First-principles data

Task: estimate the r2SCAN+rVV10 result for the reaction Ta(NMe2)5 → Ta(NMe2)4* + NMe2* (dissociative adsorption) on bare siloxane-terminated α-quartz SiO₂(0001) (simulation cell of area 1.44 nm²) (remark: not checked against measurements).
Answer: adsorption energy before reaction (negative if bound) -0.68 eV